Computed values

Calculations on Cu5SnGe in P4/mmm with DFT (PBEsol) yield a ΔH_f of 0.0 eV per atom.